Sn2Pd9Mg [#123] by DFT-r2SCAN → E_form -0.5 eV/atom
Mg4Sb2O [#139] by DFT-r2SCAN → energy separation ΔE to the next valence band 0.68 eV